## SnSc2Sb (Cmcm, #63)
r2SCAN+SOC results
density of states within about 0.2 eV of the Fermi energy: 0.373 states/eV per atom

## open-framework silicon (Si24) (Cmcm, #63), +1.6% [001] uniaxial strain, lateral dimensions fixed
DFT (LDA) results
remark: doubtful: the result may have an error that comes from the set-up or the analysis
average electron effective mass: 0.28 m_0
experimental value: unstrained Si (phase not stated): electron mass 0.19 m_e (lowest value of the anisotropic mass)

## V2CrFe (Fm-3m), +4.5% shear strain between [110] and [001]
hybrid DFT (HSE06) results
density of states within about 0.2 eV of the Fermi energy: 0.205 states/eV per atom
average Fermi velocity: 4.206 10⁵ m/s
E_strain: 8.162 meV per atom
shear stress component: 4.984 GPa

## MnTlNaH6 (F-43m, #216)
TASK results
remark: not the ground state; doubtful
m_h* (harmonic average over directions): 1.054 m_0